Computed values

[r2SCAN+rVV10] non-crystalline GeSe2, one Xe atom, at one cell's bottleneck, in a ring of 10 Ge and 10 Se atoms, centred 2.48 Å from the nearest atom of the undisturbed glass, closest contact Xe to Se 3.20 Å (remark: not checked against measurements; a learned potential made the glass; the top is approximate, as no saddle converged): barrier to permeation (highest point of the easiest path through the glass, relative to the free gas) = 0.89 eV, barrier to diffusion (highest point of the easiest path through the glass, relative to the lowest site) = 1.06 eV, zero-point correction to the barrier to permeation = 0.01 eV
[PBE0-D3(BJ) on r2SCAN+rVV10 geometries] non-crystalline As2Se3, one NH3 molecule, at one cell's bottleneck, centred 2.03 Å from the nearest atom of the undisturbed glass, closest contact H to Se 2.57 Å (remark: not checked against measurements; a learned potential made the glass; a lower path may be missing): barrier to permeation (highest point of the easiest path through the glass, relative to the free gas) = 0.47 eV, barrier to diffusion (highest point of the easiest path through the glass, relative to the lowest site) = 1.29 eV
[r2SCAN on r2SCAN+rVV10 geometries] amorphous La2Si2O7, one Ne atom, at one cell's bottleneck, in a ring of 3 La, 2 Si and 5 O atoms, centred 1.39 Å from the nearest atom of the undisturbed glass, closest contact Ne to O 2.40 Å (remark: not checked against measurements; a learned potential made the glass; bonds of the glass change; the energy may include a settling of the glass; the top is approximate, as no saddle converged): barrier to permeation (highest point of the easiest path through the glass, relative to the free gas) = 1.67 eV, barrier to diffusion (highest point of the easiest path through the glass, relative to the lowest site) = 1.52 eV
[rev-vdW-DF2 on r2SCAN+rVV10 geometries] non-crystalline HfAl2O5, one N2 molecule (remark: not checked against measurements; a learned potential made the glass; for the intact gas, which may also react with the glass; in some cells the gas is partly an ion, which semilocal DFT favours, or one of the path's saddles is unconfirmed, so the barrier may be too low, or a lower path may be missing, or the gas reacts beyond the saddle): barrier to permeation (highest point of the easiest path through the glass, relative to the free gas, median over 5 cells) = 4.69 eV
[r2SCAN+rVV10] non-crystalline Sc2O3, one Ne atom, at one cell's bottleneck, in a ring of 4 Sc and 4 O atoms, centred 1.54 Å from the nearest atom of the undisturbed glass, closest contact Ne to Sc 2.23 Å (remark: not checked against measurements; a learned potential made the glass; bonds of the glass change): barrier to permeation (highest point of the easiest path through the glass, relative to the free gas) = 2.42 eV, barrier to diffusion (highest point of the easiest path through the glass, relative to the lowest site) = 2.08 eV, zero-point correction to the barrier to permeation = 0.04 eV
[r2SCAN on r2SCAN+rVV10 geometries] amorphous Hf2Si2O5N2, one N2 molecule (remark: not checked against measurements; a learned potential made the glass; for the intact gas, which may also react with the glass; in some cells the barrier is only a lower bound for its path, or the gas is partly an ion, which semilocal DFT favours): barrier to permeation (highest point of the easiest path through the glass, relative to the free gas, median over 5 cells) = 3.00 eV, barrier to diffusion (highest point of the easiest path through the glass, relative to the lowest site, median over 5 cells) = 2.66 eV
[r2SCAN+rVV10] amorphous GeS2, one N2 molecule, at one cell's bottleneck, centred 2.45 Å from the nearest atom of the undisturbed glass, closest contact N to S 3.10 Å (remark: not checked against measurements; a learned potential made the glass; the top is approximate, as no saddle converged): barrier to permeation (highest point of the easiest path through the glass, relative to the free gas) = 0.49 eV, barrier to diffusion (highest point of the easiest path through the glass, relative to the lowest site) = 0.59 eV, zero-point correction to the barrier to permeation = 0.03 eV
[PBE0-D3(BJ) on r2SCAN+rVV10 geometries] non-crystalline MgSiO3, one N2 molecule, at one cell's bottleneck, in a ring of 3 Mg, 3 Si and 6 O atoms, centred 1.86 Å from the nearest atom of the undisturbed glass, closest contact N to O 2.41 Å (remark: not checked against measurements; a learned potential made the glass; bonds of the glass change; one of the path's saddles is unconfirmed, so the barrier may be too low; a lower path may be missing): barrier to permeation (highest point of the easiest path through the glass, relative to the free gas) = 3.55 eV, barrier to diffusion (highest point of the easiest path through the glass, relative to the lowest site) = 3.24 eV